Calculated properties

| Compound | Symmetry | Case | Theory | Remark | Result |
|---|---|---|---|---|---|
| PtN2 | Pa-3 | In substituting for Pt, 1 in 16 | r²SCAN+rVV10 | - | calculated largest energy gap near the Fermi level 1.327 eV; calculated occupied-unoccupied gap 0.000 eV |
| Cu3AsTe4 | Pmn21 | (110) surface, 10.9 Å film | BEEF-vdW | - | E_vac − EF 5.33 eV |
| Pb2SnS2Se | P1 | Cl substituting for Se (next to 3 Pb and 3 Sn), 1 in 6 | DFT (LDA) | doubtful: it includes the strain energy of another functional's geometry | ΔE_sub -0.47 eV |
| Ba2Au3Zn4Ge | P-4m2 | - | BEEF-vdW | doubtful: it includes the strain energy of another functional's geometry | formation energy from the elements -0.45 eV/atom |
| Ta2Ru5As (tantalum ruthenium arsenide) | Pbam | Ti atom occupying a Ta lattice site (TiTa), substitution level 1/8 | PET-OMat-S (machine-learned potential) | - | ΔE_sub -0.33 eV |
| Sr3Si2As4 (001) surface | C2/c | 6.2 Å slab | DFT-r2SCAN | - | mean nearest-neighbour (NN) spacing 2.581 Å; slab thickness d between the centres of the outermost atoms 3.632 Å; shortest interatomic distance d_min 2.270 Å |
| delta′-NbN | P63/mmc | Se substituting for N, 1 in 18 | optB88-vdW | doubtful: it includes the strain energy of another functional's geometry | ΔE_sub 5.46 eV |
| intermetallic Ba4CaAg (110) surface | P4/mmm | 11.6 Å slab | DFT-HSE06 | doubtful: it includes the strain energy of another functional's geometry | surface energy γ 0.31 J m⁻² |